First-principles data

Crystal & Symmetry & Theory & Result \\
\hline
SnGe4Te4Se & R3m & r²SCAN + SOC & spin splitting of the valence band 130 meV; conduction-band spin splitting 53 meV; spin-splitting parameter α of the conduction band 1.2 eV Å \\
YCu3S3 & R-3, no. 148 & r²SCAN + SOC & spin splitting of the valence band 0.00 meV; coefficient α of the SOC-induced valence-band spin splitting 0.00 eV Å; conduction-band spin splitting 0.00 meV; spin-splitting parameter α of the conduction band 0.00 eV Å \\